DFT results

Calculations on the (110) surface of BeTe [F-43m] (20.0 Å slab, relaxed in the 1×1 cell, cut between atomic planes 2.00 Å apart, with Be and Te outermost on both sides) with r²SCAN (remark: may be a surface state) yield a depth of the highest filled level below the vacuum level of 5.47 eV.